DFT results

## PbB2Se4 [I422]
derived from the Wannier-Mott model (on r2SCAN's masses and permittivity) and from G₀W₀@r2SCAN results
binding energy of the first singlet exciton normalised by the minimum vertical G0W0 gap: 2.26 %